First-principles data

formula  symmetry  system  functional  remark  calculated band gap [eV]
HfZrSe<sub>2</sub>Te<sub>2</sub>  Cm, monoclinic  +1.5% biaxial strain in the (100) plane  HSE06+D3(BJ)  doubtful: the gap is so narrow that the bands may be crossed or inverted  0.13
CaRuO<sub>4</sub>  I4<sub>1</sub>/a, tetragonal  -1% biaxial strain in the (001) plane  r²SCAN0  -  3.24
NaLiZnGeSe4  Pc  -  optB88-vdW  -  1.52
ZnCdBr4  P2221  -  OFR2  -  3.06
Mn<sub>4</sub>Rh<sub>4</sub>BiSb<sub>3</sub>  P-43m, cubic  -  HSE06 hybrid DFT  -  0.00
HfInSn  Cmcm, orthorhombic  -  HSE06 hybrid DFT  -  0.00
MnAu<sub>2</sub>  I4/mmm, tetragonal  -  HISS  -  0.00
Ba2CaNbO6  C2/m  -  HSE12s  -  0.00
LaPd2In  R-3m  -  HSE06 hybrid DFT  -  0.00
Au2InSn3  P-4m2  -  HSE06 hybrid DFT  -  0.00
NiAuCd2  R3m  -  AM05  -  0.00
MgCr<sub>2</sub>O<sub>5</sub>  Cmcm, orthorhombic  -  HSE06 hybrid DFT  -  0.00